Simulation summary

CaIn₂O₆Sn (R3), neutral F interstitial defect, 30-atom simulation cell, with respect to the elemental phases by DFT-PBEsol => energy of formation 0.04 eV
Hf₂S₂Se₄Sn (Cm) by rev-vdW-DF2 (remark: doubtful: the gap is so narrow that the bands may be inverted) => electron effective mass 0.44 m0
C₄Ti₇Zr (Pm) by DFT-r2SCAN => density of electronic states g(E) within roughly 0.4 eV on either side of the Fermi level 0.622 states/eV per atom
MgB₇ (magnesium heptaboride) (C2/m), O atom occupying a B lattice site (site 1 of 5), on 1 of 56 sublattice sites by DFT-r2SCAN => substitutional energy 1.44 eV
rock-salt scandium monosulfide, vanadium atom occupying a Sc lattice site, on 1 of 16 sublattice sites by DFT-r2SCAN => density of electronic states g(E) within roughly 0.4 eV on either side of the Fermi level 0.508 states/eV per atom, spin polarization near the Fermi level 0.63 %, net magnetic moment of the simulation cell (spin only) 2.599 μ_B, largest local spin magnetic moment μ_spin 2.465 μ_B
AlGa₅P₃Sb₃ (Pmm2), neutral P vacancy (site 3 of 3), 24-atom supercell by r2SCAN+D4 => calculated E_gap (HOMO-LUMO) 0.000 eV
AlCo₄GaTi₂ (P4/mmm), Hg atom occupying an Al lattice site, on 1 of 4 sublattice sites by r2SCAN+rVV10 => density of electronic states g(E) within roughly 0.4 eV on either side of the Fermi level 0.456 states/eV per atom, spin polarization near the Fermi level 47.70 %, net magnetic moment of the simulation cell (spin only) 7.378 μ_B, largest local spin magnetic moment μ_spin 0.825 μ_B
PbS₂Zn (P3m1), Cl atom occupying a S lattice site (site 4 of 4), on 1 of 16 sublattice sites by r2SCAN+rVV10 (remark: doubtful) => calculated E_gap (HOMO-LUMO) 0.039 eV
Sc8Ag4LiMg2Cu (Imm2) by DFT-r2SCAN => atomic volume 20.4 Å³ per atom
Cu₂GaLa₂ (Immm) by DFT-r2SCAN => atomic volume 22.0 Å³ per atom
Ni₃RuY₄(110) surface (P4/mmm), 9.5 Å thick film by SOGGA => density of electronic states g(E) within roughly 0.2 eV on either side of the Fermi level 0.727 states/eV per atom
Cd2InAl3O8 (Cm), Ag substituting for Cd (site 2 of 2), 1 in 4 by r2SCAN+D3(BJ) => calculated E_gap (HOMO-LUMO) 0.398 eV
Ga₃Ge₂Mg₃Pt(10-10) surface (P-62m), 17.5 Å thick film by r2SCAN+D3(BJ) => E_vac − E_F 3.88 eV
Mg6ZnIn2 (P-62m), (10-10) surface, 14.0 Å film by mBEEF => density of electronic states g(E) within roughly 0.2 eV on either side of the Fermi level 0.445 states/eV per atom
3R-silver aluminate, Hg atom occupying an Ag lattice site, on 1 of 7 sublattice sites by DFT-r2SCAN => lattice constant a 2.883 angstrom, c lattice constant 18.63 angstrom, mean dopant-site bond length (CN = 2) 2.266 angstrom, volume change per atom 1.504 %
Ag₃Pd(10-11) surface (P6₃/mmc), 10.1 Å thick film by HISS => calculated energy gap 0.00 eV